DFT results

1. thermal ALD of Mo on Mo(110) from MoCl4, then H2, doses: 10 Pa for 2 s then 100 Pa for 10 s, with 5 s purges: a mean-field microkinetic model on RPBE//rev-vdW-DF2 (worse than guessing on published processes) (remark: this model missed its lab check; no growth of Mo; that may be false, as this functional puts deposition too far uphill) net areal density of Mo atoms added per cycle at 100 °C 0.00 atoms/nm², net areal density of Mo atoms added per cycle at 200 °C 0.00 atoms/nm², net areal density of Mo atoms added per cycle at 300 °C 0.052 atoms/nm²
2. thermal ALD of MoSi2 on Si-terminated tetragonal MoSi2(112) from Mo(N(CH3)2)4, then SiH2I2, doses: 10 Pa for 2 s then 100 Pa for 10 s, with 5 s purges: a mean-field microkinetic model on rev-vdW-DF2 (worse than guessing on published processes) (remark: this model missed its lab check; growth from the precursor alone may be false; the model has no sink for the precursor's carbon, so any that stays limits growth; unlimited, CVD-like growth from an endless supply of gas, off the film's composition, with solid Mo2C favoured) net areal density of Mo atoms added per cycle at 200 °C 2.1 atoms/nm², net areal density of Si atoms added per cycle at 200 °C 0.00 atoms/nm², net areal density of Mo atoms added per cycle at 300 °C 150 atoms/nm², net areal density of Si atoms added per cycle at 300 °C 0.028 atoms/nm², net areal density of Mo atoms added per cycle at 400 °C 2800 atoms/nm², net areal density of Si atoms added per cycle at 400 °C 1.4 atoms/nm²